Simulation summary

crystal  symmetry  case  method  result
CsNaHgTe2  I-4m2, No. 119  -  vdW-DF-C09  volume per atom 35 Å³/atom
greenockite (cadmium monosulfide)  -  uniaxial ε_[1-100] = -2.25%, ε_⊥ = 0  Stillinger-Weber (force field)  elastic strain energy 4.787 meV/atom; tension-positive uniaxial stress -2.782 GPa
SrGaN  P4/nmm, No. 129  -3% uniaxial strain parallel to [100]  rev-vdW-DF2  volume per atom 18 Å³/atom
RuIr3  Pmmm, No. 47  -  vdW-DF2  volume per atom 16 Å³/atom